DFT results

RPBE on r2SCAN geometries predicts that Co migration by the vacancy mechanism in OsAl (Pm-3m) (on Al's site, paired with a vacancy of Al) has a transition-state cobalt magnetic moment of 1.14 Bohr magnetons.
r2SCAN gives the Co-N pair (Co on Cu's site and interstitial N) in Cu (Fm-3m) (108-site supercell, 3.12 Å apart, sharing 3 host neighbours, N beside 6 Cu) (remark: a lower filling of the d orbitals may be missing) a μ(Co) of 1.89 Bohr magnetons and a μ(N) of 0.01 Bohr magnetons.
PBEsol on r2SCAN geometries predicts that cobalt diffusion by exchange with a vacancy in cubic zirconium carbide ZrC (Fm-3m) (substituting for C, as a complex with a vacant C site) has a transition-state cobalt magnetic moment of 0 Bohr magnetons.
r2SCAN predicts that Co on Ti's site at the I2 stacking fault on (0001) in hexagonal Ti (P6_3/mmc) (remark: this method probably overstates the magnetism) has a magnetic moment of Co at the site nearest the fault plane of 1.85 Bohr magnetons and a local magnetic moment on Co in the bulk-like region away from the fault of 1.55 Bohr magnetons.
RPBE on rescaled PBEsol geometries predicts that the solute Co on the (111) surface of cubic Rh (Fm-3m) (Co adatom in a terrace hcp hollow of the unreconstructed stepped (332) surface, 12.3 Å terraces separated by close-packed B steps with triangular microfacets, one adatom per 8.0 Å of step) has a μ(Co) of 2.1 Bohr magnetons.
RPBE on r2SCAN geometries gives Co migration by the vacancy mechanism in IrO2 (P42/mnm) (on Ir's site, paired with a vacancy of Ir) a m_Co, lowest-energy state of 2.47 Bohr magnetons.